Simulation summary

[rev-vdW-DF2] Ru(C2H5)Cp(CO)2 adsorbed on Ru(10-15) precovered with 8.9 O per nm², slab cell with a surface area of 1.69 nm² (remark: this method missed its lab check on clean surfaces; the layer rearranges into a higher form than its reference, and a lower one may exist; the layer has a lower arrangement that the search missed; the search may have missed a lower arrangement of the layer): ΔE_ads (negative for stable adsorption) = -1.95 eV